Simulation summary

HSE06 run on Sr2AlGeAs in P21/m, (010)-oriented surface, t_film = 12.8 Å finished: surface energy σ = 0.80 J/m2
HSEsol run on Au4CuGa2 in Pbam, (010)-oriented surface, t_film = 12.0 Å finished: density of states within about 0.2 eV of the Fermi energy = 0.315 states/eV per atom
HSE06 run on ordered MgS0.25Te0.75 in Pmn21, O_S, 1 of 4 replaced (remark: doubtful: it includes the strain energy of another functional's geometry) finished: substitution energy E_sub = -1.44 eV
HSE06 run on CaPtSi in Pnma, (010)-oriented surface, t_film = 6.5 Å finished: work function Φ = 3.37 eV